[r2SCAN] KBe4P3 in P4/mmm: rigidity modulus = 40 GPa, Young's modulus E = 97 GPa
[DD-r²SCANH with spin-orbit coupling] BaMgGeTe4 in I-4: Eg^dir − Eg (DD-r2SCANH) = 0.00 eV
[r2SCAN] LiVCo2 in Fm-3m: volumetric mass density = 6.62 g/cm^3, ΔE vs. competing phases = 156 meV/atom, cohesive energy = 3.85 eV atom⁻¹, DOS at the Fermi level = 0.38 per eV per atom
[r2SCAN] Ba5SrAuScHf2Ti2O18 in Cm: E_form = -3.10 eV atom⁻¹